DFT results

Formula; Case; Theory; Largest harmonic wavenumber [cm^-1]
[Zn(C2H4NO2)3]⁻ dissolved in water; "distorted octahedral, singlet, ligand bound by 3 amine N and 3 carboxyl O; ligand, in any protonation state: glycinate"; B3LYP-D4/C-PCM with no outer waters; 3568
[Ga(NO3)3(H2O)3](aq); "octahedral, singlet, ligand bound by 3 O; ligand, in any protonation state: nitrate"; B3LYP-D4/C-PCM with no outer waters; 3752
aqueous [Ca(C5H7O2)(OH)(H2O)3]; "distorted octahedral, singlet, ligand bound by 2 carbonyl O; ligand, in any protonation state: acetylacetonate"; B3LYP-D4/C-PCM with no outer waters; 3855
aqueous [VO(NH2OH)(H2O)4]²⁺; "distorted octahedral, doublet, ligand bound by 1 O on N, protonated at amine N; ligand, in any protonation state: hydroxylamine"; B3LYP-D4/C-PCM with no outer waters; 3829